formula & symmetry & system & functional & result \\
\hline
In$_2$Ir & Fddd & under biaxial strain of +1.5% in the (001) plane & DFT-PBEsol & theoretical band-gap energy 0.00 eV \\
PtTaSi & Pnma & under biaxial strain of +1.5% in the (001) plane & MACE-MPA-0 (machine-learned potential) & energy difference ΔE with respect to the unstrained lattice 7.761 meV/atom; average in-plane stress (tensile positive) 5.296 GPa \\
Al3Sb2Se & Immm & - & DFT-PBEsol & theoretical band-gap energy 0.00 eV \\
Zn$_4$CuPt & C2/m & - & r2SCAN+SOC & density of electronic states g(E) within roughly 0.2 eV on either side of the Fermi level 0.289 states/eV per atom \\